First-principles data

Task: estimate the DFT (r2SCAN) result for wurtzite GaN alloyed with Sc at 25% of the cation sites (stress-free, one quasi-random Ga36Sc12N48 cell) (remark: the same calculation in r2SCAN+rVV10 missed its lab check).
Answer: ε∞,⊥ 5.66 and ε∞ parallel to c 5.82

Q: What does DFT (r2SCAN) give for Zn/O co-substituted wurtzite Al0.67Sc0.33N (8.33% of cation sites Zn, 8.33% of anion sites O) (stress-free, one quasi-random Al28Sc16Zn4N44O4 cell) (remark: the same calculation in r2SCAN+rVV10 missed its lab check)?
A: The ε∞,⊥ is 4.96 and the ε∞ parallel to c is 5.23.

Q: What does DFT (LDA) give for wurtzite AlN co-doped with Ca (16.7% of cation sites) and Zr (16.7% of cation sites) ((0001) film at +3% biaxial strain, one quasi-random Al32Ca8Zr8N48 cell) (remark: the same calculation in r2SCAN+rVV10 missed its lab check)?
A: The ε∞,⊥ is 5.62 and the ε∞ parallel to c is 5.88.

Q: What does DFT (LDA) give for wurtzite AlN alloyed with Er at 33.3% of the cation sites (stress-free, one quasi-random Al32Er16N48 cell) (remark: the same calculation in r2SCAN+rVV10 missed its lab check)?
A: The ε∞,⊥ is 5.56 and the ε∞ parallel to c is 5.69.

Task: estimate the DFT (r2SCAN) result for wurtzite ZnO alloyed with Be at 25% of the cation sites ((0001) film at +2% biaxial strain, one quasi-random Zn36Be12O48 cell) (remark: the same calculation in r2SCAN+rVV10 missed its lab check).
Answer: ε∞,⊥ 3.88 and ε∞ parallel to c 3.91

Q: What does DFT (r2SCAN) give for wurtzite GaN co-doped with Be (16.7% of cation sites) and Sn (16.7% of cation sites) (stress-free, one quasi-random Ga32Be8Sn8N48 cell) (remark: the same calculation in r2SCAN+rVV10 missed its lab check)?
A: The ε∞,⊥ is 5.73 and the ε∞ parallel to c is 5.94.

Q: What does DFT (LDA) give for wurtzite AlN with Li on 2.08% of the cation sites and Si on 4.17% of the cation sites (stress-free, one quasi-random Al45Si2LiN48 cell) (remark: the same calculation in r2SCAN+rVV10 missed its lab check)?
A: The ε∞,⊥ is 4.46 and the ε∞ parallel to c is 4.69.

Task: estimate the DFT-PBEsol result for wurtzite Al0.75Sc0.25N with In on 2.08% of the cation sites (stress-free, one quasi-random Al35Sc12InN48 cell) (remark: the same calculation in r2SCAN+rVV10 missed its lab check).
Answer: ε∞,⊥ 5.25 and ε∞ parallel to c 5.53